DFT results

[DFT-PBEsol] CdMgO2 in I-42d (remark: doubtful): mean electronic relative permittivity = 4.455, long-wavelength refractive index (mean over directions) = 2.111
[hybrid DFT (HSE06)] GaTaV in Imma, biaxial ε∥ = +0.5%, (100) plane: density of states within about 0.2 eV of the Fermi level = 0.489 states/eV per atom, energy relative to the unstrained cell = 0.953 meV/atom, mean in-plane stress, positive in tension = 1.916 GPa
[DFT-PBEsol] CdGa4P4Se in R3m, +1% uniaxial deformation along [0001]: calculated smallest direct gap = 1.119 eV
[rSCAN] Cd2MgSn in P4/mmm (remark: doubtful): mean Fermi velocity = 12.40 10⁵ m/s
[HSE06+BSE] Cu2O2Sr in I4_1/amd: refractive index at 589 nm with excitons = 2.545
[DFT-PBEsol] TaCuGa2 in P4/mmm: elastic constant C13 = 113.3 GPa, elastic constant C33 = 266.1 GPa, elastic constant C44 = 86.69 GPa, Drude plasma energy (mean over directions) = 5.394 eV, Drude plasma energy (in the basal plane) = 5.262 eV, Drude plasma energy (along c) = 5.651 eV
[vdW-DF-cx] CrLi3Mo2O6 in C2/m (remark: not the ground state): magnetic moment = 0.14 μB per atom
[DFT (r2SCAN)] KNaP2Zn2 in P4mm, in the unit cell of RbNaZn2P2: lowest optical phonon at the zone centre (negative if imaginary) = 96.02 cm⁻¹
[hybrid DFT (HSE06)] B2 MnPd in Pm-3m (remark: not the ground state): density of states within about 0.2 eV of the Fermi level = 0.391 states/eV per atom, spin polarisation near the Fermi level = -27.87 %, largest spin moment on one atom = 4.497 μB; vs experiment: MnPd (CuAuI type, P4/mmm): ordered moment = 4.4 μB (for Mn, 298 K, neutron diffraction)
[hybrid DFT (HSE06)] AgRbSe in P4/nmm: density = 5.273 g/cm³, mean distance to the nearest neighbour = 3.033 Å, lattice constant a = 4.654 Å, lattice constant c = 7.919 Å, mean distance from the Ag site to its 4 nearest neighbours = 2.815 Å
[DFT (r2SCAN)] Pt5Au in P4/mmm, -2.4% biaxial strain in the (001) plane: volume = 15.4 Å³ per atom
[PBEsol+SOC] AsGa6Sb5 in P3m1 (remark: doubtful: it includes the strain energy of another functional's geometry): formation energy = -0.13 eV per atom